Simulation summary

InGaZnO$_{4}$ (amorphous, low density, 5.53 g/cm³), O atom (bonded to 2 In and 1 Zn; 3.96 Å from the defect) at interstitial H (charge -1; as H on metal; nearest metals Ga at 1.5 Å, Ga at 2.5 Å, Zn at 2.8 Å, Ga at 3.3 Å and Ga at 3.4 Å) by HSE06 on r²SCAN geometries (remark: such values missed their lab check; a learned potential made the glass; usually not the lowest form at this charge; includes a lasting rearrangement of the glass) → ¹⁷O QCC (C_Q) 5.37 MHz